Relaxed structures from a DFT study of interstitial N in SiC (F-43m)

They can include metastable forms and reference structures, such as a clean host or a free molecule. Learned potentials proposed many of the starting structures, and made any amorphous part.

A periodic cell (C108NSi108, net moment 1 μB), relaxed in HSE06:
217
Lattice="0 13.0701 0 -13.0701 0 0 0 0 13.0701" pbc="T T T"
Si -8.718 0.009 0.004
Si -0.001 0.002 -0.001
Si -10.892 2.182 -0.001
Si -8.713 4.357 0.001
Si -4.357 4.356 0
Si -10.901 6.539 0.007
Si -6.541 6.541 0.007
Si -8.728 8.726 0.018
Si -4.358 8.719 0.005
Si -0.005 8.717 0.001
Si -10.899 10.899 0.006
Si -6.541 10.914 0.022
Si -4.356 13.068 0
C -11.979 1.09 1.086
C -7.625 1.093 1.09
C -3.263 1.086 1.082
C -9.801 3.268 1.087
C -5.445 3.265 1.087
C -1.084 3.264 1.08
C -11.977 5.445 1.084
C -7.626 5.446 1.091
C -3.266 5.444 1.085
C -9.809 7.626 1.096
C -5.447 7.626 1.09
C -1.088 7.625 1.085
C -11.984 9.805 1.09
C -7.629 9.809 1.099
C -3.265 9.805 1.087
C -9.804 11.985 1.092
C -5.444 11.988 1.096
C -1.088 11.98 1.086
Si -10.892 0.002 2.178
Si -13.066 2.177 2.173
Si -8.714 2.181 2.178
Si -4.351 2.172 2.17
Si -10.888 4.357 2.176
Si -6.532 4.354 2.178
Si -2.167 4.354 2.168
Si -13.059 6.536 2.165
Si -8.714 6.536 2.181
Si -4.352 6.535 2.177
Si -10.894 8.717 2.182
Si -6.537 8.714 2.183
Si -2.175 8.716 2.172
Si -8.717 10.896 2.184
Si -4.356 10.891 2.177
Si 0 10.893 2.177
Si -6.535 13.067 2.175
Si -2.176 13.067 2.174
C -5.44 1.071 3.25
C -3.254 3.257 3.25
C -1.06 5.443 3.237
C -9.8 1.09 3.266
C -1.082 1.083 3.259
C -11.973 3.264 3.26
C -7.622 3.266 3.268
C -9.799 5.445 3.271
C -5.44 5.439 3.263
C -11.978 7.625 3.264
C -7.625 7.619 3.27
C -3.257 7.626 3.255
C -9.803 9.803 3.27
C -5.445 9.803 3.265
C -1.086 9.802 3.263
C -11.979 11.98 3.265
C -7.624 11.982 3.268
C -3.263 11.974 3.262
Si -6.529 2.147 4.326
Si -2.169 2.171 4.345
Si -13.061 4.354 4.344
Si -4.329 4.353 4.337
Si -2.139 6.535 4.316
Si -4.354 8.708 4.346
Si -4.352 13.057 4.348
Si -10.889 2.177 4.353
Si -8.71 4.358 4.363
Si -10.891 6.537 4.356
Si -6.524 6.529 4.356
Si -13.066 8.716 4.352
Si -8.712 8.712 4.359
Si -10.891 10.893 4.356
Si -6.536 10.887 4.357
Si -2.177 10.885 4.354
Si -13.067 13.067 4.353
Si -8.715 13.069 4.355
C -11.976 1.086 5.44
C -7.623 1.085 5.442
C -3.254 1.069 5.43
C -5.42 3.204 5.386
C -9.802 3.267 5.446
C -1.073 3.257 5.43
C -11.979 5.444 5.442
C -3.192 5.448 5.369
C -9.803 7.625 5.448
C -5.44 7.616 5.425
C -1.078 7.626 5.434
C -11.981 9.805 5.442
C -7.624 9.799 5.449
C -3.266 9.796 5.443
C -9.803 11.983 5.443
C -5.444 11.975 5.445
C -1.085 11.974 5.44
C -7.607 5.443 5.469
Si -4.339 2.147 6.516
Si -13.064 2.172 6.528
Si -8.72 2.17 6.533
Si -6.53 4.24 6.454
Si -10.894 4.356 6.534
Si -2.161 4.353 6.506
Si -4.301 6.52 6.477
Si 0 6.535 6.529
Si -10.898 8.719 6.535
Si -6.538 8.699 6.545
Si -2.17 8.708 6.531
Si -8.718 10.895 6.533
Si -4.358 10.881 6.535
Si 0 10.891 6.533
Si -10.893 13.068 6.532
Si -6.535 13.064 6.532
Si -2.171 13.057 6.529
Si -8.722 6.543 6.554
C -5.189 5.138 7.366
C -9.805 1.085 7.624
C -5.442 1.084 7.619
C -1.073 1.071 7.616
C -3.21 3.204 7.597
C -11.98 3.265 7.622
C -7.627 3.261 7.624
C -9.809 5.449 7.629
C -1.086 5.439 7.617
C -11.984 7.626 7.624
C -3.248 7.616 7.617
C -9.844 9.844 7.624
C -5.452 9.792 7.628
C -1.088 9.803 7.622
C -11.989 11.988 7.621
C -7.626 11.98 7.625
C -3.268 11.975 7.621
C -7.743 7.726 7.652
N -5.647 6.339 7.823
Si -8.716 -0.001 8.714
Si -2.15 2.147 8.706
Si -10.891 2.179 8.712
Si -6.533 2.171 8.71
Si -4.277 4.24 8.707
Si -8.716 4.368 8.708
Si -0.001 4.354 8.709
Si -10.9 6.541 8.718
Si -2.179 6.529 8.7
Si -4.369 8.699 8.714
Si -0.006 8.714 8.714
Si -8.791 8.787 8.734
Si -10.916 10.914 8.717
Si -6.541 10.89 8.718
Si -2.18 10.887 8.713
Si -13.068 13.067 8.712
Si -4.355 13.064 8.711
Si -6.767 6.806 8.943
C -11.983 1.093 9.801
C -7.625 1.088 9.801
C -3.265 1.085 9.8
C -9.798 3.272 9.799
C -5.447 3.261 9.804
C -1.091 3.266 9.799
C -11.984 5.446 9.803
C -3.293 5.443 9.784
C -7.663 5.464 9.84
C -9.827 7.641 9.82
C -1.093 7.619 9.801
C -11.992 9.809 9.806
C -7.647 9.829 9.824
C -3.272 9.799 9.801
C -9.814 11.992 9.807
C -5.448 11.979 9.803
C -1.091 11.982 9.801
C -5.475 7.726 9.92
Si -10.898 0.009 10.895
Si -6.537 -0.001 10.893
Si -8.712 2.181 10.889
Si -4.356 2.17 10.897
Si -0.001 2.181 10.891
Si -10.895 4.357 10.89
Si -6.531 4.367 10.893
Si -2.186 4.358 10.887
Si -4.378 6.543 10.899
Si -0.005 6.536 10.891
Si -8.757 6.553 10.934
Si -10.911 8.726 10.905
Si -2.182 8.712 10.889
Si -8.73 10.913 10.907
Si -4.357 10.895 10.895
Si -0.007 10.896 10.894
Si -2.178 13.069 10.891
Si -6.558 8.787 10.967
C -9.804 1.096 11.981
C -5.447 1.085 11.982
C -1.089 1.09 11.977
C -11.98 3.268 11.977
C -7.623 3.272 11.975
C -3.27 3.267 11.978
C -9.819 5.446 11.996
C -5.452 5.449 11.986
C -1.094 5.445 11.976
C -11.99 7.626 11.986
C -7.643 7.641 12.003
C -3.271 7.625 11.98
C -9.813 9.812 11.99
C -5.447 9.844 12.021
C -1.093 9.803 11.98
C -11.985 11.985 11.981
C -7.63 11.992 11.991
C -3.266 11.983 11.98
Si -6.535 2.179 13.068
Si -2.176 2.177 13.066
Si 0.001 4.357 13.065
Si -2.179 6.537 13.068
Si -2.179 10.893 13.068

A periodic cell (C108NSi108, charge -1), relaxed in HSE06:
217
Lattice="0 13.0701 0 -13.0701 0 0 0 0 13.0701" pbc="T T T"
Si -8.717 0.009 0.003
Si -10.896 6.537 0.003
Si -6.539 6.54 0
Si -8.727 8.722 0.017
Si -4.359 8.717 0.002
Si -0.005 8.712 0.001
Si -10.898 10.896 0.005
Si -6.54 10.915 0.027
Si -2.179 10.888 0
Si -4.355 13.067 0.001
C -11.978 1.089 1.084
C -7.624 1.093 1.087
C -3.262 1.086 1.082
C -9.799 3.268 1.084
C -5.444 3.265 1.085
C -1.084 3.264 1.08
C -11.977 5.443 1.081
C -7.623 5.444 1.089
C -3.267 5.443 1.085
C -9.809 7.624 1.096
C -5.447 7.623 1.091
C -1.09 7.621 1.085
C -11.983 9.801 1.09
C -7.629 9.807 1.1
C -3.265 9.8 1.089
C -9.804 11.984 1.091
C -5.444 11.987 1.099
C -1.087 11.978 1.086
Si -10.892 0 2.177
Si -13.067 2.176 2.171
Si -8.712 2.18 2.176
Si -4.351 2.172 2.172
Si -10.888 4.356 2.173
Si -6.53 4.353 2.18
Si -2.171 4.353 2.171
Si -13.063 6.532 2.167
Si -8.712 6.534 2.181
Si -4.355 6.53 2.181
Si -10.894 8.712 2.182
Si -6.536 8.709 2.184
Si -2.178 8.708 2.176
Si -8.717 10.892 2.184
Si -4.357 10.885 2.178
Si -0.001 10.889 2.177
Si -6.535 13.064 2.172
Si -2.176 13.065 2.173
C -5.439 1.062 3.242
C -1.066 5.442 3.242
C -9.801 1.087 3.263
C -1.081 1.081 3.257
C -11.974 3.263 3.258
C -7.622 3.261 3.266
C -3.255 3.257 3.253
C -9.801 5.442 3.267
C -5.441 5.436 3.269
C -11.978 7.621 3.263
C -7.624 7.616 3.272
C -3.26 7.621 3.261
C -9.804 9.8 3.269
C -5.444 9.798 3.268
C -1.086 9.797 3.263
C -11.979 11.977 3.263
C -7.625 11.978 3.266
C -3.261 11.969 3.26
Si -6.527 2.136 4.321
Si -2.169 2.169 4.346
Si -13.063 4.352 4.345
Si -2.154 6.526 4.336
Si -4.351 13.053 4.346
Si -10.889 2.175 4.351
Si -8.71 4.357 4.362
Si -4.334 4.352 4.358
Si -10.889 6.534 4.356
Si -6.523 6.525 4.369
Si -13.067 8.71 4.352
Si -8.711 8.709 4.36
Si -4.359 8.696 4.36
Si -10.892 10.888 4.355
Si -6.537 10.883 4.358
Si -2.178 10.88 4.354
Si -13.067 13.064 4.351
Si -8.715 13.064 4.353
C -11.975 1.082 5.437
C -7.627 1.077 5.438
C -3.25 1.06 5.426
C -5.423 3.175 5.372
C -9.804 3.262 5.443
C -1.071 3.253 5.43
C -11.978 5.442 5.441
C -3.211 5.451 5.398
C -9.803 7.623 5.447
C -5.447 7.613 5.437
C -1.076 7.624 5.435
C -11.98 9.801 5.441
C -7.627 9.799 5.449
C -3.264 9.793 5.444
C -9.805 11.979 5.441
C -5.444 11.972 5.443
C -1.083 11.969 5.437
C -7.618 5.439 5.463
Si -6.526 4.233 6.443
Si -4.335 2.142 6.513
Si -13.063 2.168 6.527
Si -8.722 2.164 6.531
Si -2.169 4.346 6.511
Si -10.891 4.355 6.533
Si -0.002 6.531 6.53
Si -10.896 8.717 6.535
Si -2.164 8.707 6.535
Si -13.067 10.889 6.533
Si -8.719 10.892 6.534
Si -4.358 10.875 6.536
Si -10.894 13.064 6.532
Si -6.534 13.062 6.531
Si -2.168 13.053 6.528
Si -8.714 6.544 6.558
Si -4.359 6.515 6.563
Si -6.544 8.692 6.552
C -5.21 5.042 7.351
C -9.809 1.079 7.621
C -5.441 1.079 7.618
C -1.061 1.057 7.616
C -7.639 3.246 7.613
C -3.182 3.166 7.596
C -11.978 3.262 7.62
C -9.808 5.447 7.627
C -1.085 5.435 7.617
C -11.983 7.624 7.624
C -3.226 7.634 7.621
C -9.846 9.844 7.625
C -5.452 9.791 7.63
C -1.081 9.808 7.622
C -11.985 11.984 7.621
C -7.627 11.977 7.624
C -3.266 11.972 7.621
C -7.747 7.729 7.656
N -5.519 6.311 7.901
Si -2.139 2.131 8.704
Si -10.888 2.178 8.71
Si -6.531 2.175 8.704
Si -4.273 4.231 8.665
Si -8.703 4.368 8.7
Si -0.001 4.352 8.707
Si -10.896 6.539 8.717
Si -2.183 6.53 8.696
Si -4.369 8.693 8.722
Si -0.005 8.712 8.714
Si -8.786 8.783 8.733
Si -10.913 10.911 8.717
Si -6.541 10.886 8.719
Si -2.178 10.886 8.715
Si -13.061 13.061 8.712
Si -8.716 13.068 8.713
Si -4.354 13.062 8.711
Si -6.7 6.798 8.89
C -11.98 1.092 9.802
C -7.623 1.085 9.799
C -3.261 1.077 9.802
C -9.795 3.272 9.796
C -5.438 3.253 9.8
C -1.088 3.26 9.798
C -11.983 5.444 9.802
C -3.292 5.437 9.77
C -7.645 5.473 9.817
C -9.826 7.64 9.819
C -1.09 7.618 9.803
C -11.99 9.807 9.807
C -7.653 9.836 9.827
C -3.268 9.804 9.805
C -9.815 11.993 9.808
C -5.447 11.978 9.804
C -1.087 11.98 9.803
C -5.487 7.764 9.937
Si -10.896 0.009 10.894
Si -8.709 2.182 10.885
Si -4.356 2.17 10.891
Si 0.001 2.18 10.89
Si -10.889 4.358 10.887
Si -6.523 4.37 10.872
Si -2.191 4.359 10.875
Si -0.004 6.534 10.89
Si -8.738 6.551 10.915
Si -4.388 6.55 10.871
Si -10.908 8.722 10.904
Si -2.183 8.71 10.887
Si -8.731 10.914 10.906
Si -4.356 10.893 10.898
Si -0.006 10.892 10.895
Si -6.536 13.068 10.892
Si -2.176 13.065 10.893
Si -6.56 8.8 10.972
C -9.802 1.096 11.979
C -5.444 1.082 11.982
C -1.087 1.089 11.978
C -11.978 3.268 11.976
C -7.618 3.274 11.968
C -3.268 3.266 11.975
C -9.811 5.448 11.988
C -1.096 5.443 11.972
C -5.45 5.451 11.977
C -11.988 7.624 11.987
C -7.642 7.643 12.004
C -3.274 7.622 11.974
C -9.813 9.811 11.991
C -1.092 9.801 11.982
C -5.449 9.853 12.032
C -11.984 11.984 11.982
C -7.631 11.992 11.992
C -3.264 11.981 11.984
Si -0.001 0.001 13.069
Si -10.89 2.182 13.067
Si -6.533 2.181 13.064
Si -2.177 2.178 13.064
Si -8.708 4.358 13.065
Si -4.358 4.358 13.063
Si -0.001 4.357 13.062
Si -2.184 6.535 13.063
